Formula & System & Method & Remark & Net spin moment (charge state -1) [μB] & Length of the F atom's shortest bond, to Al (charge state -1) [Å] & Intrinsic atomic orbital (IAO) charge of the F atom (charge state -1) [e] \\
\hline
F_i near the a-Al$_2$O$_3$/a-InGaZn$_4$O$_7$ interface & 0.3 Å into the amorphous Al2O3 from interface 1, bonded to 2 Al at charge +3, bonded to 1 Al + 1 Zn at charge -1 & HSE & one site in one model & 0.00 & 1.929 & -0.64 \\